First-principles data

A (001)-oriented film of Pt6Ni2Al (ca. 8 Å thick, in the ordered crystal's own setting, outermost Pt sites occupied by Pd) was studied in r2SCAN meta-GGA (remark: doubtful), where its E_vac − EF equals 4.63 eV. the ZrAgAl (11-20) surface (P-6m2, #187) (4.5 Å thick) was studied in r2SCAN+rVV10+SOC, where its E_vac − EF equals 4.29 eV. the Pt2Pd8Sn (001) surface (C2/m, #12) (5.9 Å thick) was studied in r2SCAN meta-GGA, where its E_vac − EF equals 4.96 eV. Within GGA-PBEsol, the Co4PdNi (11-20) surface (P-6m2, #187) (3.8 Å thick) is found to have an E_vac − EF of 4.66 eV. Within HSE06 hybrid DFT, the Hf5RhSb2 (100) surface (I4/mcm, #140) (10.9 Å thick) is found to have an E_vac − EF of 4.22 eV. the PtPdCu2 (110) surface (Fm-3m, #225) (4.2 Å thick) was studied in HSE06 hybrid DFT, where its E_vac − EF equals 5.19 eV. Within HSE06 hybrid DFT, the HfNb3CN2 (010) surface (Imm2, #44) (11.1 Å thick) is found to have an E_vac − EF of 3.19 eV. Within GGA-PBEsol, the WNi2Cu (110) surface (P4/mmm, #123) (5.6 Å thick) is found to have an E_vac − EF of 4.77 eV.